LDA predicts that I substituting for Cl (1-fold site) in K2NbCl6 in P4/mnc (1 in 24) (remark: doubtful: it includes the strain energy of another functional's geometry) has a substitution energy of 1.02 eV.